Computed values

Formula & Space group & System & Functional & Remark & Result \\
\hline
ZnTe & - & chlorine incorporated on the tellurium sublattice, spin state with total moment 1 μB for defect charge 0 and 0 μB for defect charge -1 & HISS + one-dimensional multiphonon theory with HSE06 coupling & one charge is never the lowest (negative U); one vibration describes it poorly; other routes probably dominate; such values missed their lab check badly, and real capture can be far faster & direct multiphonon capture cross-section at 300 K (hole capture at charge -1) 1.6e-24 cm² \\
4H-SiC & - & defect pair of vanadium incorporated on the silicon sublattice and a carbon monovacancy, on the C h site and the Si h site, net spin polarization 1 μB in the 0 charge state and 0 μB in the -1 charge state & r2SCAN + one-dimensional multiphonon theory with HSE06 coupling & the spin is unsure; such values missed their lab check badly, and real capture can be far faster & direct multiphonon capture cross-section at 300 K (electron capture at charge 0) 3e-20 cm² \\
ordered Hf0.5Zr0.5O2 & Pc & carbon incorporated on the oxygen sublattice, O site, 2 Hf + 2 Zr neighbours at a mean 2.19 Å, net moment 1 μB at charge -1 and 0 μB at charge -2 & r2SCAN + one-dimensional multiphonon theory with HSE06 coupling & one charge is never the lowest (negative U); such values missed their lab check badly, and real capture can be far faster & direct multiphonon capture cross-section at 300 K (electron capture at charge -1) 2e-21 cm² \\
beta-Si3N4 & P63/m & Al on Si's site next to Si on N's site, on the N site with 3 Si neighbours at a mean 1.74 Å, net spin 0 μB at charge 0 and 1 μB at charge -1, in a metastable form at charge 0 & r2SCAN + one-dimensional multiphonon theory with HSE06 coupling & one charge is never the lowest (negative U); the pair isn't bound at some charges; other routes probably dominate; depends on where the coupling is taken; such values missed their lab check badly, and real capture can be far faster & direct multiphonon capture cross-section at 300 K (hole capture at charge -1) 1.1e-17 cm² \\
bixbyite In2O3 & - & manganese incorporated on the indium sublattice, 6-fold O-coordinated In site, mean distance 2.18 Å, total magnetic moment 3 μB for q = +1 and 4 μB for q = 0, metastable configuration for q = 0 & HISS + one-dimensional multiphonon theory with HSE06 coupling & the carrier changes its orbital on the way; the host also self-traps holes; such values missed their lab check badly, and real capture can be far faster & direct multiphonon capture cross-section at 300 K (hole capture at charge 0) 7.3e-17 cm² \\
AlN & - & defect pair of boron incorporated on the aluminum sublattice and a nitrogen monovacancy, overall spin moment 1 μB when the defect charge is -2, 0 μB when it is -3, metastable arrangement when it is -2 & HISS + one-dimensional multiphonon theory with HSE06 coupling & it has rearranged away from the named sites; one charge is never the lowest (negative U); the same atoms are lower as another defect; such values missed their lab check badly, and real capture can be far faster & direct multiphonon capture cross-section at 300 K (electron capture at charge -2) 2.2e-19 cm² \\
Si & - & defect pair of a germanium substitutional and a silicon self-interstitial, overall spin moment 1 μB when the defect charge is +1, 0 μB when it is 0, metastable arrangement when it is 0 & r2SCAN + one-dimensional multiphonon theory with HSE06 coupling & one charge is never the lowest (negative U); it has rearranged away from the named sites; the carrier changes its orbital on the way; one vibration describes it poorly; from an extrapolated curve; other routes probably dominate; such values missed their lab check badly, and real capture can be far faster & direct multiphonon capture cross-section at 300 K (electron capture at charge +1) 2.2e-14 cm² \\
α-quartz SiO2 & - & defect pair of a silicon monovacancy and hydrogen at an interstitial site, overall spin moment 1 μB when the defect charge is 0, 0 μB when it is -1, metastable arrangement when it is -1 & r2SCAN + one-dimensional multiphonon theory with HSE06 coupling & the carrier changes its orbital on the way; depends on where the coupling is taken; such values missed their lab check badly, and real capture can be far faster & direct multiphonon capture cross-section at 300 K (electron capture at charge 0) 1.5e-19 cm² \\
cubic Y2O3 & - & vanadium incorporated on the yttrium sublattice, Y site with O coordination number 6 and average bond distance 2.28 Å, supercell moment 2 μB for charge 0, 3 μB for charge -1 & r2SCAN + one-dimensional multiphonon theory with HSE06 coupling & from an extrapolated curve; such values missed their lab check badly, and real capture can be far faster & direct multiphonon capture cross-section at 300 K (electron capture at charge 0) 3.8e-15 cm² \\
β-Ga2O3 & C2/m & rhodium incorporated on the gallium sublattice, Ga site with O coordination number 6 and average bond distance 2.00 Å, supercell moment 2 μB for charge +2, 1 μB for charge +1 & HISS + one-dimensional multiphonon theory with HSE06 coupling & the host also self-traps holes; the repulsion is overstated; such values missed their lab check badly, and real capture can be far faster & direct multiphonon capture cross-section at 300 K (hole capture at charge +1) 1.6e-21 cm² \\
α-Al2O3 & R-3c & Tc on Al's site, net spin 2 μB at charge +2 and 3 μB at charge +1 & r2SCAN + one-dimensional multiphonon theory with HSE06 coupling & such values missed their lab check badly, and real capture can be far faster & direct multiphonon capture cross-section at 300 K (hole capture at charge +1) 5.3e-19 cm² \\
anatase (TiO2) & - & germanium incorporated on the titanium sublattice, spin state with total moment 1 μB for defect charge +1 and 0 μB for defect charge 0 & DD-r2SCAN + one-dimensional multiphonon theory with HSE06 coupling & the host also self-traps holes; from an extrapolated curve; such values missed their lab check badly, and real capture can be far faster & direct multiphonon capture cross-section at 300 K (hole capture at charge 0) 1.2e-14 cm² \\
wurtzite GaN & P63mc & Cd on Ga's site next to Cd on Ga's site, net spin 2 μB at charge 0 and 1 μB at charge -1 & r2SCAN + one-dimensional multiphonon theory with HSE06 coupling & from an extrapolated curve; near or past the s-wave limit, so it only shows fast capture; such values missed their lab check badly, and real capture can be far faster & direct multiphonon capture cross-section at 300 K (hole capture at charge -1) 3.1e-13 cm² \\
tetragonal SrTiO3 & I4/mcm & Co on Ti's site, net spin 1 μB at charge 0 and 2 μB at charge -1, in a metastable form at charge -1 & DD-r2SCAN + one-dimensional multiphonon theory with HSE06 coupling & the spin is unsure; a lower electronic state was found; depends on the cell's size; may include a distortion of the host itself; other routes probably dominate; such values missed their lab check badly, and real capture can be far faster & direct multiphonon capture cross-section at 300 K (hole capture at charge -1) 3.2e-15 cm² \\
monoclinic HfO2 & P21/c & C on O's site next to La on Hf's site, on the O site with 4 Hf neighbours at a mean 2.20 Å, net spin 1 μB at charge -2 and 0 μB at charge -3, in a metastable form at charge -3 & r2SCAN + one-dimensional multiphonon theory with HSE06 coupling & the pair isn't bound at some charges; such values missed their lab check badly, and real capture can be far faster & direct multiphonon capture cross-section at 300 K (electron capture at charge -2) 1.1e-19 cm² \\
h-BN & P63/mmc & silicon incorporated on the boron sublattice, spin state with total moment 0 μB for defect charge +1 and 1 μB for defect charge 0 & r2SCAN + one-dimensional multiphonon theory with HSE06 coupling & one vibration describes it poorly; such values missed their lab check badly, and real capture can be far faster & direct multiphonon capture cross-section at 300 K (hole capture at charge 0) 3.7e-19 cm² \\